We ran a mean-field microkinetic model on r2SCAN+rVV10//rev-vdW-DF2 (worse than guessing on published processes) on thermal ALD of NbSi2 on Si-terminated NbSi2(10-12) from Nb(CH3O)5, then SiH3N(CH3)2 (doses: 10 Pa for 2 s then 100 Pa for 10 s, with 5 s purges) (remark: this model missed its lab check; growth from the precursor alone may be false; the model has no sink for the precursor's carbon, so any that stays limits growth; saturation is unsure, as dense layers rebuild the surface; no growth of NbSi2, with solid SiO2 favoured; that may be false, as this functional puts deposition too far uphill) and found that its net growth per cycle of silicon at a deposition temperature of 400 °C is 0.0058 atoms/nm².

When an ordered monolayer of the thiol C8H18S (R-SH → RS* + ½ H2, R = octyl) on pristine (110) facet of Cu (molecular coverage 3.72 nm⁻², 1 per periodic cell) is calculated with BEEF-vdW on rev-vdW-DF2 geometries (remark: not checked against measurements), the substrate work function before coating is 4.66 eV.

We ran LAK on r2SCAN geometries on an O atom (bonded to 1 In and 2 Ga at 1.87 to 2.02 Å) in amorphous phase of In-Ga-Zn-O with 1:4:1 cation stoichiometry (defect-free quenched configuration #6) (remark: such values missed their lab check; a learned potential made the glass) and found that its NQCC C_Q for ¹⁷O is 5.85 MHz.

We ran r2SCAN+rVV10 on the reaction HF(g) → HF(surface, split or whole) on fluorinated MgO(111), with 13.1 bridging F per nm², after adsorbing 8.7 HF per nm² (0.92 nm² cell) (remark: not checked against measurements; a rebuilt layer, which a real surface needn't reach) and found that its average reaction energy from zero to this coverage is -1.29 eV and its ΔE_r averaged over the coverage interval starting at 6.6 nm⁻² and ending at this coverage is -1.38 eV.

We ran r2SCAN+rVV10//rev-vdW-DF2 on solid Ru(C5Me5)(CO)2Cl (molecular crystal, SG P-1, 2 f.u./primitive cell, disordered structure treated as ordered) (remark: the same calculation in rev-vdW-DF2 missed its lab check on differences between like compounds) and found that its energy of sublimation in the static-lattice approximation is 122.9 kJ mol⁻¹ and its Δ_subH at 298 K is 117.8 kJ mol⁻¹.

When a Ga atom (neighbours O at 1.82, 1.87 and 1.89 Å; H at 1.59 Å; nearest metal Zn at 2.95 Å; 1.59 Å from the defect) at an O vacancy holding one H (charge +1; as H on metal; the missing O was bonded to 2 Ga and 1 Zn; nearest metals Ga at 1.9 Å, Zn at 2.0 Å, Ga at 2.5 Å, Ga at 2.5 Å and Zn at 3.5 Å) in a-GaZnO (Ga:Zn = 2:1) is calculated with LAK ΔSCF on r2SCAN geometries (remark: not checked against measurements; a learned potential made the glass; includes a lasting rearrangement of the glass; without the cell's charged background, about 0.2 eV higher per unit of positive charge), the Ga 2p XPS binding energy shift vs. the mean over Ga atoms in the defect-free film is 0.33 eV.

We ran DD-RSH-CAM on a Rh_Cd center in cubic cadmium monosulfide (F-43m) (remark: a charge may not be stable) and found that its highest thermodynamically stable charge state is 2 e.

We ran DFT-HSE06 on the Ga_Hf-Sc_Hf complex in ordered Hf0.5Zr0.5O2 (Pc) (polar orthorhombic phase, Hf and Zr in alternate (001) planes, charge -1, spin 1/2, about C1 symmetry, nucleus: Ga with 6 O at 1.98 to 2.06 Å, part of the defect, 2.0 Å from the atom with the most spin) (remark: this charge is never the stable one; the isotropic part lacks core polarization) and found that its ⁶⁹Ga isotropic hyperfine coupling is -92.5 MHz and its axial hyperfine coupling constant b of ⁶⁹Ga (with A∥ = a + 2b) is 0.95 MHz.

We ran r2SCAN on r2SCAN+rVV10 geometries on a C atom (bonded to H, O and 2 C; C-O 1.43 Å, C-C 1.51 to 1.52 Å; one of 3 alike) of intact adsorbed Hf(OiPr)4 on pristine ruthenium (0001) substrate (adsorbate coverage of 0.63 per nm²) and found that its Bader charge on C in the ground state is 0.56 e, its final-state Bader charge of C, including the core-hole charge is -0.57 e, its core-hole-induced increase in the adsorbate's Bader electron count (overestimates CT) is 0.50 and its initial-state C 1s CLS range over like atoms (max − min) is 0.19 eV.

We ran HISS on Mg on Ti's site in tetragonal SrTiO3 (I4/mcm) (net spin 0 μB at charge 0 and 1 μB at charge -1, in a metastable form at charge -1) (remark: one charge is never the lowest (negative U); one vibration describes it poorly; depends on the cell's size; may include a distortion of the host itself; such values missed their lab check) and found that its effective phonon energy ħΩ in charge state 0, along the 0/-1 configuration coordinate is 72 meV and its effective phonon energy ħΩ in charge state -1, along the 0/-1 configuration coordinate is 33 meV.

We ran PBEsol on HSE06 geometries on Zr on Al's site next to a vacancy of Al in wurtzite AlN (P63mc) (charge +1, spin 3/2, about Cs symmetry, nucleus: Al with 4 N at 1.87 to 1.88 Å, 1.88 Å from the atom with the most spin, mean of 2 alike) (remark: the ground state is unsure; the isotropic part lacks core polarization) and found that its isotropic hyperfine parameter a for ²⁷Al is -8.44 MHz and its axial part b of the aluminum-27 hyperfine interaction (A∥ = A_iso + 2b) is 0.34 MHz.

When Mn on Ga's site next to interstitial F in wurtzite GaN (P63mc) (charge +1, spin 1, about Cs symmetry, nucleus: Mn with 1 F at 1.85 Å and 4 N at 1.87 to 1.91 Å, part of the defect and with the most spin) is calculated with PBEsol on HSE06 geometries (remark: transition-metal guests' couplings missed their lab check; may be spin-contaminated; the orbital term is left out, and may be large), the ⁵⁵Mn isotropic hyperfine coupling constant is -96.6 MHz and the ⁵⁵Mn dipolar HFC constant (A∥ − A_iso)/2 is 13.3 MHz.

When Zn on Si's site next to interstitial C in diamond cubic Si (Fd-3m) (net spin 0 μB at charge 0 and 1 μB at charge -1, in a metastable form at charge 0) is calculated with DD-r2SCAN (remark: the same atoms are lower as another defect; from an extrapolated curve; such barriers missed their lab check, and real ones can be far lower), the classical barrier for hole capture at charge state -1 (configuration-coordinate diagram) is 1.51 eV.

We ran HSE06 on r2SCAN geometries on an O atom (bonded to 2 Ga and 1 Zn; 3.91 Å from the defect) at an O vacancy (charge +2; the missing O was bonded to 3 Zn; nearest metals Zn at 2.1 Å, Zn at 2.7 Å, Zn at 2.7 Å, Ga at 3.2 Å and Zn at 3.3 Å) in a-GaZnO (Ga:Zn = 1:2) (remark: such values missed their lab check; a learned potential made the glass; includes a lasting rearrangement of the glass) and found that its NQCC C_Q for ¹⁷O is 5.47 MHz.

We ran DD-PBE0 on HSE06 geometries on Al on Zr's site next to Hf on Zr's site in monoclinic ZrO2 (P21/c) (charge 0, spin 1/2, about C1 symmetry) (remark: a lower, rearranged state exists) and found that its total spin population on the Al atoms is -0.01 electrons, its total spin population on the Hf atoms is 0.00 electrons, its total spin population on the O atoms is 1.03 electrons and its total spin population on the Zr atoms is -0.03 electrons.

We ran CCSD(T)//ωB97X-D3(BJ) on the gas-phase abstraction CrO2Cl2 + CH3 → CrO2Cl + CH3Cl (remark: the same calculation in ωB97M-V missed its lab check on activation energies; its basis overbinds saddles with such heavy atoms, so the barrier is probably too low) and found that its enthalpy of activation at 298 K (doublet pathway, from separated reactants) is 14.1 kJ mol⁻¹.

We ran CCSD(T)//ωB97X-D3(BJ) on the gas-phase dissociation InCpMe2 → InCpMe + CH3 (remark: not checked against measurements) and found that its bond dissociation energy (BDE) at 0 K is 2.50 eV.

We ran DFT-r2SCAN on an H atom (neighbours Ga at 1.52 Å (which has 4 O); nearest O at 2.35 and 2.52 Å) at an O vacancy with one H 2.5 Å away (charge 0; as H on metal; the missing O was bonded to 3 Ga; the metals nearest to the vacant site are Ga at 1.8 Å, Ga at 1.8 Å, Ga at 2.5 Å, Ga at 3.1 Å and Ga at 3.4 Å) in amorphous form of Ga2O3 (remark: a learned potential made the glass; this form is never the stable one in HSE06) and found that its N_s↑ − N_s↓ in the atom's PAW sphere is 0.008 electrons.

We ran TASK on r2SCAN geometries on Ce-doped Zn2SnO4 (P4122), 12.5% Ce_Sn, 1.5×10²¹ cm⁻³ (periodically repeated neutral dopants, lattice constants fixed at the undoped r2SCAN values, no SOC) (remark: not checked against measurements) and found that its theoretical mean energy of the second-lowest Ce f level in the gap (above the valence band edge) is 2.72 eV, its theoretical bottom of the second-lowest Ce f level in the gap (above the valence band edge) is 2.70 eV, its theoretical top of the second-lowest Ce f level in the gap (above the valence band edge) is 2.74 eV, its filling of the second-lowest Ce f level in the gap is 0.0 % and its share on Ce of the second-lowest Ce f level in the gap is 97 %.

We ran r2SCAN ΔSCF on r2SCAN+rVV10 geometries on a C atom (bonded to H and C, and to Si of the surface) of intact adsorbed dicobalt hexacarbonyl tert-butylacetylene on bare (0001) β-Si3N4 (adsorbate coverage of 0.67 per nm²) (remark: not checked against measurements; the surface is metastable, as it has a lower form; partly dissociated, with a bond stretched by over 18%; at best metastable, as a reacted form is lower; a bond of the surface opens) and found that its core-level C 1s binding-energy shift (relative to C bonded to H, C and 2 Co in gaseous CCTBA) is -2.38 eV, its initial-state part of the C 1s shift (relative to C bonded to H, C and 2 Co in gaseous CCTBA) is -1.67 eV and its final-state (screening) part of the C 1s shift (relative to C bonded to H, C and 2 Co in gaseous CCTBA) is -0.71 eV.

We ran RPBE on rescaled r2SCAN geometries on a C_i center in tetragonal AlTiN2 (I4_1/amd) (preferred site, C from CH4 with H2 evolution) (remark: not checked against measurements) and found that its E_sol (no ZPE) is 5.81 eV and its heat of solution with the ZPE correction calculated in r2SCAN is 5.31 eV.

We ran r2SCAN+rVV10 on the etch step (*Ge)GeH3 + HF(g) + H2O(g) → *GeH + GeH3F(g) + H2O(g) (HF breaking the last Ge-Ge back bond, with H2O as the proton's relay) on Ge(111):H (1 H per top Ge) (lateral cell size: 1.25 nm²) (remark: not checked against measurements) and found that its E_coads (both molecules before reaction, negative when bound) is -0.75 eV, its overall reaction energy (isolated reactants to isolated products) is 0.11 eV, its energy of the adsorbed products relative to the separated reactants is -0.39 eV and its product desorption energy (total for both gas molecules) is 0.50 eV.

We ran DFT-HSE06 on the S_O-Zr_Si complex in α-quartz silicon(IV) oxide (P3_221) (total magnetic moment 1 μB for q = +3 and 0 μB for q = +2, metastable configuration at q = +3) (remark: it has rearranged away from the named sites; an unsure charge correction) and found that its generalized coordinate change ΔQ, charge states +3/+2 is 3.23 amu^½ Å and its maximum displacement of any atom between the q = +3 and q = +2 geometries is 0.35 Å.

When initially bare Al(100), after adsorbing 9.4 I per nm² (1.27 nm² cell) is calculated with r2SCAN+rVV10 (remark: a rebuilt layer, which a real surface needn't reach), the mean net atomic charge (Bader) of added I with 2 Al neighbors is -0.74 e and the average I–Al distance for added I with 2 bonded Al neighbours is 2.728 Å.